First-principles data

[r2SCAN with half a core hole] amorphous Ga-Zn mixed oxide with a molar Ga-to-Zn ratio of 1:1, O atom (of a hydroxyl; neighbours Ga at 1.88 Å (which has 5 O), Zn at 2.12 Å (4 O); H at 0.970 Å; 0.97 Å from the defect) at interstitial H (charge +1; as a hydroxyl; nearest metals Ga at 2.4 Å, Zn at 2.7 Å, Ga at 2.8 Å, Zn at 2.8 Å and Ga at 3.4 Å), 1 eV smearing, energy calibration from the experimental ZnO peak position (remark: such values missed their lab check; a learned potential made the glass): photon energy at which the O K-edge absorption cross section first reaches 0.25 Mb = 534.25 eV, intensity-weighted mean energy of the O K-edge absorption (528–548 eV) = 540.00 eV, O K-edge XAS peak position (1st of 2 peaks) = 538.2 eV, O K-edge absorption peak energy (2nd of 2 peaks) = 540.3 eV
[r2SCAN with half a core hole] amorphous In-Ga mixed oxide with a molar In-to-Ga ratio of 2:1, O atom (neighbours Ga at 1.87 Å (which has 4 O), In at 2.10 Å (6 O), In at 2.13 Å (6 O)), defect-free cell from quench 5, reconstructed into a lower-energy geometry, 1 eV spectral smearing, energy scale anchored to the experimental peak of ZnO (remark: such values missed their lab check; a learned potential made the glass): photon energy at which the O K-edge absorption cross section first reaches 0.25 Mb = 531.77 eV, intensity-weighted mean energy of the O K-edge absorption (528–548 eV) = 538.70 eV, O K-edge XAS peak position (1st of 4 peaks) = 533.6 eV, O K-edge absorption peak energy (2nd of 4 peaks) = 535.6 eV, O K-edge XAS peak energy E_peak (3rd of 4) = 537.6 eV, energy of the 4th of 4 peaks in the oxygen K-edge X-ray absorption spectrum = 541.1 eV
[LAK with a full core hole on r2SCAN geometries] amorphous InGaZnO4 (cooled at 270 K/ps), O atom (neighbours Zn at 1.93 Å (which has 4 O), Zn at 1.99 Å (5 O), Zn at 2.03 Å (6 O), In at 2.09 Å (5 O)), defect-free, quenched sample 7, 1 eV broadening, energy scale calibrated to ZnO's measured peak (remark: such values missed their lab check; a learned potential made the glass): photon energy at which the O K-edge absorption cross section first reaches 0.25 Mb = 531.53 eV, intensity-weighted mean energy of the O K-edge absorption (528–548 eV) = 538.80 eV, O K-edge XAS peak position (1st of 3 peaks) = 534.9 eV, O K-edge absorption peak energy (2nd of 3 peaks) = 536.8 eV, O K-edge XAS peak energy E_peak (3rd of 3) = 541.2 eV
[LAK with a full core hole on r2SCAN geometries] a-In–Ga–Zn–O with cation ratio In:Ga:Zn = 3:2:1, O atom (of those within 4 Å) whose 1s level changes most at an O vacancy (charge 0) (remark: such values missed their lab check; a learned potential made the glass; some sites may ionize in a larger cell; some sites aren't minima in HSE06; some sites include a lasting rearrangement of the glass): mean of 32 site-resolved O K-edge NEXAFS onsets (threshold of 0.25 Mb, spectra broadened by 1 eV and calibrated to the experimental peak of ZnO) = 531.63 eV, lowest O K-edge XAS onset energy among 32 sites (at a cross section of 0.25 Mb, broadened by 1 eV, aligned to the experimental ZnO peak) = 530.18 eV, highest O K-edge XAS onset energy among 32 sites (at a cross section of 0.25 Mb, broadened by 1 eV, aligned to the experimental ZnO peak) = 532.87 eV, site-to-site variation in the oxygen K-edge onset (1σ, 32 sites) = 0.61 eV, O K-edge absorption onset averaged over the 7 sites bonded to 2 In and 1 Ga (0.25 Mb threshold, 1 eV broadening, calibrated to the measured ZnO peak) = 531.66 eV, ⟨E_onset⟩ of the O K edge (mean of 3 sites coordinated to 3 In, σ_abs = 0.25 Mb, broadening 1 eV, aligned to exp. ZnO peak) = 530.83 eV
[LAK with a full core hole on r2SCAN geometries] amorphous In-Zn mixed oxide with a molar In-to-Zn ratio of 1:5, O atom (neighbours Zn at 1.94 Å (which has 5 O), Zn at 1.98 Å (5 O), Zn at 2.01 Å (4 O), In at 2.26 Å (6 O)), sample 2, generated by quenching, no defect introduced, smeared by 1 eV, energy axis anchored to the peak position measured for ZnO (remark: such values missed their lab check; a learned potential made the glass): photon energy at which the O K-edge absorption cross section first reaches 0.25 Mb = 531.83 eV, intensity-weighted mean energy of the O K-edge absorption (528–548 eV) = 538.43 eV, O K-edge XAS peak position (1st of 2 peaks) = 534.1 eV, O K-edge absorption peak energy (2nd of 2 peaks) = 537.5 eV
[r2SCAN with half a core hole] amorphous In-Ga mixed oxide with a molar In-to-Ga ratio of 1:5, O atom (of a hydroxyl; neighbours Ga at 1.90 Å (which has 4 O), Ga at 2.06 Å (5 O); H at 0.977 Å; 0.98 Å from the defect) at interstitial H (charge +1; as a hydroxyl; nearest metals Ga at 2.4 Å, Ga at 2.6 Å, Ga at 2.9 Å, Ga at 2.9 Å and In at 3.1 Å), 1 eV smearing, energy calibration from the experimental ZnO peak position (remark: such values missed their lab check; a learned potential made the glass; includes a lasting rearrangement of the glass): photon energy at which the O K-edge absorption cross section first reaches 0.25 Mb = 534.44 eV, intensity-weighted mean energy of the O K-edge absorption (528–548 eV) = 540.19 eV, O K-edge XAS peak position (1st of 3 peaks) = 538.6 eV, O K-edge absorption peak energy (2nd of 3 peaks) = 541.0 eV, O K-edge XAS peak energy E_peak (3rd of 3) = 545.0 eV
[LAK with a full core hole on r2SCAN geometries] a-In–Ga–Zn–O with cation ratio In:Ga:Zn = 2:1:3, O atom (neighbours In at 2.11 Å (which has 5 O), In at 2.17 Å (6 O), In at 2.17 Å (6 O), In at 2.22 Å (6 O)), sample 7, generated by quenching, no defect introduced, smeared by 1 eV, energy axis anchored to the peak position measured for ZnO (remark: such values missed their lab check; a learned potential made the glass): photon energy at which the O K-edge absorption cross section first reaches 0.25 Mb = 531.68 eV, intensity-weighted mean energy of the O K-edge absorption (528–548 eV) = 538.37 eV, O K-edge XAS peak position (1st of 3 peaks) = 533.4 eV, O K-edge absorption peak energy (2nd of 3 peaks) = 536.2 eV, O K-edge XAS peak energy E_peak (3rd of 3) = 539.1 eV
[LAK with a full core hole on r2SCAN geometries] a-In–Ga–Zn–O with cation ratio In:Ga:Zn = 2:2:1, O atom (neighbours Ga at 1.86 Å (which has 4 O), Ga at 1.88 Å (4 O), In at 2.18 Å (5 O)), sample 6, generated by quenching, no defect introduced, smeared by 1 eV, energy axis anchored to the peak position measured for ZnO (remark: such values missed their lab check; a learned potential made the glass): photon energy at which the O K-edge absorption cross section first reaches 0.25 Mb = 532.41 eV, intensity-weighted mean energy of the O K-edge absorption (528–548 eV) = 538.74 eV, O K-edge XAS peak position (1st of 3 peaks) = 535.1 eV, O K-edge absorption peak energy (2nd of 3 peaks) = 537.8 eV, O K-edge XAS peak energy E_peak (3rd of 3) = 546.4 eV
[LAK with a full core hole on r2SCAN geometries] a-In–Ga–Zn–O with cation ratio In:Ga:Zn = 2:3:1, O atom (of a hydroxyl; neighbours Zn at 2.02 Å (which has 4 O), In at 2.19 Å (6 O), In at 2.25 Å (6 O); H at 1.017 Å; 1.02 Å from the defect) at interstitial H (charge +1; as a hydroxyl; nearest metals Ga at 2.5 Å, In at 2.6 Å, Zn at 2.7 Å, In at 2.8 Å and Ga at 2.8 Å), 1 eV smearing, energy calibration from the experimental ZnO peak position (remark: such values missed their lab check; a learned potential made the glass): photon energy at which the O K-edge absorption cross section first reaches 0.25 Mb = 533.19 eV, intensity-weighted mean energy of the O K-edge absorption (528–548 eV) = 539.78 eV, O K-edge XAS peak position (1st of 2 peaks) = 534.4 eV, O K-edge absorption peak energy (2nd of 2 peaks) = 539.0 eV
[LAK with a full core hole on r2SCAN geometries] amorphous Ga-Zn oxide (Ga:Zn = 5:1), O atom (neighbours Ga at 1.81 Å (which has 4 O), Ga at 1.90 Å (3 O), Zn at 1.96 Å (4 O); 3.1 Å from the defect) at an O vacancy (charge 0; the missing O was bonded to 3 Ga; nearest metals Ga at 1.5 Å, Ga at 1.5 Å, Ga at 2.4 Å, Ga at 2.9 Å and Ga at 3.3 Å), 1 eV broadening, energy scale calibrated to ZnO's measured peak (remark: such values missed their lab check; a learned potential made the glass): photon energy at which the O K-edge absorption cross section first reaches 0.25 Mb = 532.35 eV, intensity-weighted mean energy of the O K-edge absorption (528–548 eV) = 538.68 eV, O K-edge XAS peak position (1st of 3 peaks) = 534.8 eV, O K-edge absorption peak energy (2nd of 3 peaks) = 537.5 eV, O K-edge XAS peak energy E_peak (3rd of 3) = 547.3 eV
[r2SCAN with half a core hole] a-In–Ga–Zn–O with cation ratio In:Ga:Zn = 10:1:1, O atom (neighbours In at 2.14 Å (which has 5 O), In at 2.15 Å (5 O), In at 2.26 Å (6 O), In at 2.40 Å (5 O); 2.37 Å from the defect) at an O vacancy (charge +2; the missing O was bonded to 4 In; nearest metals In at 2.1 Å, In at 2.2 Å, In at 2.5 Å, In at 2.6 Å and Zn at 3.4 Å), 1 eV smearing, energy calibration from the experimental ZnO peak position (remark: such values missed their lab check; a learned potential made the glass): photon energy at which the O K-edge absorption cross section first reaches 0.25 Mb = 530.82 eV, intensity-weighted mean energy of the O K-edge absorption (528–548 eV) = 538.21 eV, O K-edge XAS peak position (1st of 3 peaks) = 533.6 eV, O K-edge absorption peak energy (2nd of 3 peaks) = 538.6 eV, O K-edge XAS peak energy E_peak (3rd of 3) = 543.4 eV
[r2SCAN with a full core hole] amorphous In-Zn mixed oxide with a molar In-to-Zn ratio of 1:1, O atom (neighbours Zn at 2.02 Å (which has 4 O), In at 2.12 Å (5 O), In at 2.16 Å (5 O), Zn at 2.26 Å (4 O); 1.61 Å from the defect) at an O vacancy (charge +2; the missing O was bonded to 2 In and 2 Zn; nearest metals Zn at 2.1 Å, Zn at 2.2 Å, In at 2.3 Å, In at 2.8 Å and In at 3.3 Å), 1 eV smearing, energy calibration from the experimental ZnO peak position (remark: such values missed their lab check; a learned potential made the glass): photon energy at which the O K-edge absorption cross section first reaches 0.25 Mb = 531.63 eV, intensity-weighted mean energy of the O K-edge absorption (528–548 eV) = 538.07 eV, O K-edge XAS peak position (1st of 3 peaks) = 533.0 eV, O K-edge absorption peak energy (2nd of 3 peaks) = 535.8 eV, O K-edge XAS peak energy E_peak (3rd of 3) = 538.5 eV
[r2SCAN with half a core hole] a-In–Ga–Zn–O with cation ratio In:Ga:Zn = 1:3:6, O atom (neighbours Ga at 1.90 Å (which has 4 O), Zn at 1.97 Å (4 O), Zn at 2.03 Å (3 O), In at 2.17 Å (5 O); 2.61 Å from the defect) at an O vacancy (charge 0; the missing O was bonded to 1 Ga and 3 Zn; nearest metals Ga at 1.6 Å, Zn at 1.7 Å, Zn at 1.8 Å, Zn at 2.7 Å and Zn at 3.0 Å), 1 eV smearing, energy calibration from the experimental ZnO peak position (remark: such values missed their lab check; a learned potential made the glass): photon energy at which the O K-edge absorption cross section first reaches 0.25 Mb = 532.43 eV, intensity-weighted mean energy of the O K-edge absorption (528–548 eV) = 538.95 eV, O K-edge XAS peak position (1st of 3 peaks) = 535.0 eV, O K-edge absorption peak energy (2nd of 3 peaks) = 539.3 eV, O K-edge XAS peak energy E_peak (3rd of 3) = 543.8 eV
[r2SCAN with half a core hole] amorphous In-Zn mixed oxide with a molar In-to-Zn ratio of 2:1, O atom (neighbours In at 2.07 Å (which has 5 O), In at 2.19 Å (6 O), In at 2.29 Å (6 O), In at 2.40 Å (6 O)), sample 5, generated by quenching, no defect introduced, smeared by 1 eV, energy axis anchored to the peak position measured for ZnO (remark: such values missed their lab check; a learned potential made the glass): photon energy at which the O K-edge absorption cross section first reaches 0.25 Mb = 530.45 eV, intensity-weighted mean energy of the O K-edge absorption (528–548 eV) = 538.22 eV, O K-edge XAS peak position (1st of 3 peaks) = 532.7 eV, O K-edge absorption peak energy (2nd of 3 peaks) = 537.9 eV, O K-edge XAS peak energy E_peak (3rd of 3) = 539.8 eV
[r2SCAN with a full core hole] amorphous In-Zn oxide (In:Zn = 5:1), O atom (neighbours Zn at 1.96 Å (which has 4 O), In at 2.11 Å (5 O), In at 2.19 Å (6 O), In at 2.22 Å (6 O)), defect-free, quenched sample 3, 1 eV broadening, energy scale calibrated to ZnO's measured peak (remark: such values missed their lab check; a learned potential made the glass): photon energy at which the O K-edge absorption cross section first reaches 0.25 Mb = 532.02 eV, intensity-weighted mean energy of the O K-edge absorption (528–548 eV) = 538.29 eV, O K-edge XAS peak position (1st of 3 peaks) = 534.3 eV, O K-edge absorption peak energy (2nd of 3 peaks) = 536.7 eV, O K-edge XAS peak energy E_peak (3rd of 3) = 538.6 eV
[LAK with a full core hole on r2SCAN geometries] amorphous In-Ga oxide (In:Ga = 1:2), random O atom, defect-free (remark: such values missed their lab check; a learned potential made the glass): mean of 64 site-resolved O K-edge NEXAFS onsets (threshold of 0.25 Mb, spectra broadened by 1 eV and calibrated to the experimental peak of ZnO) = 532.31 eV, lowest O K-edge XAS onset energy among 64 sites (at a cross section of 0.25 Mb, broadened by 1 eV, aligned to the experimental ZnO peak) = 531.14 eV, highest O K-edge XAS onset energy among 64 sites (at a cross section of 0.25 Mb, broadened by 1 eV, aligned to the experimental ZnO peak) = 533.37 eV, site-to-site variation in the oxygen K-edge onset (1σ, 64 sites) = 0.46 eV, ⟨E_onset⟩ of the O K edge (mean of 12 sites coordinated to 3 Ga, σ_abs = 0.25 Mb, broadening 1 eV, aligned to exp. ZnO peak) = 532.90 eV, O K-edge absorption onset averaged over the 16 sites bonded to 2 In and 1 Ga (0.25 Mb threshold, 1 eV broadening, calibrated to the measured ZnO peak) = 531.88 eV
[r2SCAN with a full core hole] amorphous Ga-Zn mixed oxide with a molar Ga-to-Zn ratio of 1:2, O atom (neighbours Ga at 1.89 Å (which has 4 O), Ga at 1.90 Å (5 O), Zn at 2.01 Å (4 O), Zn at 2.45 Å (5 O)), sample 1, generated by quenching, no defect introduced, smeared by 1 eV, energy axis anchored to the peak position measured for ZnO (remark: such values missed their lab check; a learned potential made the glass): photon energy at which the O K-edge absorption cross section first reaches 0.25 Mb = 532.45 eV, intensity-weighted mean energy of the O K-edge absorption (528–548 eV) = 538.71 eV, O K-edge XAS peak position (1st of 4 peaks) = 534.3 eV, O K-edge absorption peak energy (2nd of 4 peaks) = 538.4 eV, O K-edge XAS peak energy E_peak (3rd of 4) = 540.8 eV, energy of the 4th of 4 peaks in the oxygen K-edge X-ray absorption spectrum = 545.3 eV
[LAK with a full core hole on r2SCAN geometries] a-In–Ga–Zn–O with cation ratio In:Ga:Zn = 3:1:2, O atom (neighbours Ga at 1.89 Å (which has 4 O), Zn at 1.95 Å (4 O), Ga at 1.95 Å (5 O); 2.87 Å from the defect) at an O vacancy (charge +2; the missing O was bonded to 1 In, 1 Ga and 2 Zn; nearest metals Zn at 2.6 Å, Zn at 2.9 Å, Ga at 3.1 Å, In at 3.1 Å and In at 3.4 Å), 1 eV smearing, energy calibration from the experimental ZnO peak position (remark: such values missed their lab check; a learned potential made the glass; includes a lasting rearrangement of the glass): photon energy at which the O K-edge absorption cross section first reaches 0.25 Mb = 532.23 eV, intensity-weighted mean energy of the O K-edge absorption (528–548 eV) = 538.47 eV, O K-edge XAS peak position (1st of 3 peaks) = 534.7 eV, O K-edge absorption peak energy (2nd of 3 peaks) = 537.6 eV, O K-edge XAS peak energy E_peak (3rd of 3) = 541.1 eV
[r2SCAN with a full core hole] amorphous Ga-Zn mixed oxide with a molar Ga-to-Zn ratio of 2:1, O atom (neighbours Zn at 1.95 Å (which has 4 O), Ga at 2.02 Å (4 O), Zn at 2.05 Å (4 O), Zn at 2.12 Å (4 O); 3.97 Å from the defect) at an O vacancy (charge +2; the missing O was bonded to 3 Ga; nearest metals Ga at 2.5 Å, Ga at 3.3 Å, Zn at 3.3 Å, Zn at 3.4 Å and Ga at 3.5 Å), 1 eV smearing, energy calibration from the experimental ZnO peak position (remark: such values missed their lab check; a learned potential made the glass; includes a lasting rearrangement of the glass): photon energy at which the O K-edge absorption cross section first reaches 0.25 Mb = 532.32 eV, intensity-weighted mean energy of the O K-edge absorption (528–548 eV) = 538.47 eV, O K-edge XAS peak position (1st of 2 peaks) = 533.9 eV, O K-edge absorption peak energy (2nd of 2 peaks) = 539.9 eV
[r2SCAN with half a core hole] amorphous In-Ga oxide (In:Ga = 1:1), O atom (neighbours Ga at 1.89 Å (which has 4 O), Ga at 1.93 Å (4 O), Ga at 1.94 Å (4 O); 2.34 Å from the defect) at an O vacancy (charge 0; the missing O was bonded to 2 In and 2 Ga; nearest metals In at 2.0 Å, Ga at 2.0 Å, Ga at 2.4 Å, In at 2.9 Å and In at 3.4 Å), 1 eV broadening, energy scale calibrated to ZnO's measured peak (remark: such values missed their lab check; a learned potential made the glass): photon energy at which the O K-edge absorption cross section first reaches 0.25 Mb = 532.29 eV, intensity-weighted mean energy of the O K-edge absorption (528–548 eV) = 538.70 eV, O K-edge XAS peak position (1st of 3 peaks) = 534.9 eV, O K-edge absorption peak energy (2nd of 3 peaks) = 537.8 eV, O K-edge XAS peak energy E_peak (3rd of 3) = 541.7 eV
[r2SCAN with half a core hole] a-In–Ga–Zn–O with cation ratio In:Ga:Zn = 1:4:1, O atom (neighbours Ga at 1.83 Å (which has 4 O), Ga at 1.99 Å (5 O), Zn at 2.09 Å (4 O); 3.23 Å from the defect) at an O vacancy (charge 0; the missing O was bonded to 2 Ga and 1 Zn; nearest metals Zn at 1.3 Å, Ga at 1.5 Å, Ga at 2.9 Å, Ga at 3.2 Å and Ga at 3.3 Å), 1 eV smearing, energy calibration from the experimental ZnO peak position (remark: such values missed their lab check; a learned potential made the glass): photon energy at which the O K-edge absorption cross section first reaches 0.25 Mb = 531.98 eV, intensity-weighted mean energy of the O K-edge absorption (528–548 eV) = 538.75 eV, O K-edge XAS peak position (1st of 4 peaks) = 534.0 eV, O K-edge absorption peak energy (2nd of 4 peaks) = 538.4 eV, O K-edge XAS peak energy E_peak (3rd of 4) = 540.3 eV, energy of the 4th of 4 peaks in the oxygen K-edge X-ray absorption spectrum = 544.0 eV
[LAK with a full core hole on r2SCAN geometries] amorphous Ga₂O₃, O atom (neighbours Ga at 1.84 Å (which has 4 O), Ga at 1.86 Å (4 O), Ga at 1.98 Å (3 O); 2.16 Å from the defect) at an O vacancy (charge 0; the missing O was bonded to 3 Ga; nearest metals Ga at 1.4 Å, Ga at 1.6 Å, Ga at 2.3 Å, Ga at 3.1 Å and Ga at 3.6 Å), 1 eV smearing, energy calibration from the experimental ZnO peak position (remark: such values missed their lab check; a learned potential made the glass): photon energy at which the O K-edge absorption cross section first reaches 0.25 Mb = 532.56 eV, intensity-weighted mean energy of the O K-edge absorption (528–548 eV) = 538.76 eV, O K-edge XAS peak position (1st of 2 peaks) = 534.5 eV, O K-edge absorption peak energy (2nd of 2 peaks) = 538.2 eV
[r2SCAN with half a core hole] amorphous In-Zn mixed oxide with a molar In-to-Zn ratio of 1:2, O atom (neighbours Zn at 2.02 Å (which has 4 O), In at 2.12 Å (5 O), Zn at 2.16 Å (5 O), In at 2.19 Å (4 O); 2.85 Å from the defect) at an O vacancy (charge 0; the missing O was bonded to 2 In and 1 Zn; nearest metals Zn at 1.6 Å, In at 1.7 Å, In at 1.8 Å, In at 3.3 Å and Zn at 3.6 Å), 1 eV smearing, energy calibration from the experimental ZnO peak position (remark: such values missed their lab check; a learned potential made the glass): photon energy at which the O K-edge absorption cross section first reaches 0.25 Mb = 530.79 eV, intensity-weighted mean energy of the O K-edge absorption (528–548 eV) = 538.39 eV, O K-edge XAS peak position (1st of 5 peaks) = 531.9 eV, O K-edge absorption peak energy (2nd of 5 peaks) = 534.5 eV, O K-edge XAS peak energy E_peak (3rd of 5) = 536.8 eV, energy of the 4th of 5 peaks in the oxygen K-edge X-ray absorption spectrum = 540.6 eV
[r2SCAN with half a core hole] amorphous In-Ga-Zn oxide (In:Ga:Zn = 2:1:1), O atom (of a hydroxyl; neighbours Ga at 1.88 Å (which has 4 O), Ga at 1.92 Å (5 O); H at 0.981 Å; 0.98 Å from the defect) at interstitial H (charge +1; as a hydroxyl; nearest metals Ga at 2.4 Å, Ga at 2.6 Å, Ga at 2.8 Å, In at 3.1 Å and Zn at 3.1 Å), 1 eV broadening, energy scale calibrated to ZnO's measured peak (remark: such values missed their lab check; a learned potential made the glass): photon energy at which the O K-edge absorption cross section first reaches 0.25 Mb = 535.06 eV, intensity-weighted mean energy of the O K-edge absorption (528–548 eV) = 540.68 eV, O K-edge XAS peak position (1st of 2 peaks) = 538.9 eV, O K-edge absorption peak energy (2nd of 2 peaks) = 541.3 eV